Migration of the fluorine interstitial in Ti<sub>2</sub>AlN (P6<sub>3</sub>/mmc) (in the fastest direction, within the (001) plane) was studied in RPBE + harmonic transition-state theory on rescaled r²SCAN geometries and vibrations (remark: not checked against measurements; one saddle of the network is mostly a move of host atoms, with an assumed prefactor), where its log₁₀ D (D in m²/s) at 100 °C equals -20.5, its log₁₀ D (D in m²/s) at 400 °C equals -14.1, its log₁₀ D (D in m²/s) at 800 °C equals -11.1, its diffusion E<sub>a</sub> (local Arrhenius slope, 400 °C) equals 1.06 eV and its log₁₀[D₀/(m² s⁻¹)] at 400 °C equals -6.1.